1. CoNiGeSi (010) (Pmc2$_1$), 5.9 Å slab: PBE surface energy 1.95 J/m²
2. YPt$_2$Si$_2$ (P4/nmm), point defect Pt$_\text{Y}^{0}$, 30-atom simulation cell, with respect to the elemental phases: r2SCAN defect formation energy 4.06 eV
3. Y2TaNbO8 (C222): MACE-MPA-0+D3(BJ) (machine-learned potential) (remark: doubtful: the cell and its end members may not have kept one structure) energy of mixing from YNbO4 and YTaO4 in the I-4m2 structure -0.524 meV/atom
4. WC-type TaN (11$\bar{2}$0), 10.3 Å slab: r²SCAN+SOC work function 4.58 eV [expt.: TaN (phase not stated): work function = 4.3 eV (film, approximate, gate metal)]
5. frohbergite (FeTe$_2$): RPBE (remark: doubtful: it includes the strain energy of another functional's geometry) energy of formation -0.11 eV per atom [expt.: formation enthalpy = -17.3 kcal/mol (ε, 298 K)]
6. RuPd$_2$NiGe$_2$ (P$\bar{4}$m2), point defect Au$_\text{Pd}$, 1 out of 8: r2SCAN (remark: doubtful) density of states within about 0.4 eV of the Fermi level 0.629 states/eV per atom
7. Ca$_3$CdO$_4$ (110) (P4/mmm), 9.5 Å slab: r2SCAN electron affinity 1.87 eV
8. BiSbSTe$_2$ (R3m), 2D form, 1L nanosheet: HSE06 (remark: doubtful) electron affinity 3.90 eV
9. RbKNiF$_6$ (F$\bar{4}$3m): PBE mean electron mass 2.83 electron masses
10. Be3ZnO4 (I-42m), Li substituting for Be (site 1 of 2), under +0.5% of biaxial strain in the (001) plane, 1 in 15: PBEsol net spin moment of the cell 0.999 μB, largest spin moment on one atom 0.117 μB
11. NbP (110) (I4$_1$md), 4.7 Å slab: MACE-MPA-0 (machine-learned potential) surface energy 1.75 J/m²
12. TiNbAlC (P-6m2), N substituting for C, 25% N: LDA density of states within about 0.4 eV of the Fermi level 0.379 states/eV per atom